Computed values

According to PET-OMAD-S (machine-learned potential), rhombohedral ordered Cd0.5Zn0.5Te in R3m has a minimum optical phonon frequency ω_min at the Γ point (imaginary modes negative) of 36.33 cm^-1.
At the r2SCAN level, tetragonal ordered Sc0.5Al0.5N in P4/mmm ([100], [001] shear strain component = +3%) shows a conduction-band effective mass of 0.28 m_0.
According to PBEsol, tetragonal SiC3 in P-4m2 (under biaxial strain of +4.5% in the (001) plane, other dimensions fixed) has an average distance from each atom to its closest neighbor of 1.741 Å, a minimum first-shell distance around C of 1.700 Å and a maximum distance from C to its first-shell neighbors of 1.865 Å.
According to r²SCAN+rVV10, hexagonal tungsten dioxide in P63/mmc has a conduction-band effective mass of 0.59 m_0.
At the PET-OMat-S (machine-learned potential) level, trigonal Co2OTe in P3m1 (remark: doubtful: it relaxed to a cell whose proportions differ from the given one's by over 8%) shows a minimum optical phonon frequency ω_min at the Γ point (imaginary modes negative) of 60.24 cm^-1.
According to PBE, γ-MoC in P-6m2 (+0.5% uniaxial strain along [0001]) has an average lateral strain of -0.095 %.
According to MACE-MPA-0 (machine-learned potential), trigonal ordered Ta0.5Nb0.5N in P3m1 has a minimum optical phonon frequency ω_min at the Γ point (imaginary modes negative) of 94.01 cm^-1.
According to PBE, orthorhombic Al3GaSb2As2 in Fmm2 (-0.8% (001) biaxial strain) has an atomic volume of 26.6 A^3/atom.
According to PBEsol, a nanosheet of Pb3Ge5S3Se5 (remark: doubtful) has an electron affinity (EA) of 4.32 eV.
According to PBE+D3(BJ), rhombohedral ordered In1.5Ga0.5S3 in R3 has a conduction-band effective mass of 0.07 m_0.
According to PBEsol, NiCo2TiAl2 in P-4m2 has an electronic density of states near the Fermi level (within about 0.4 eV) of 0.937 states/eV per atom.
According to PET-OMat-S+D3(BJ) (machine-learned potential), SbSeS in C2/m has a minimum optical phonon frequency ω_min at the Γ point (imaginary modes negative) of 27.64 cm^-1.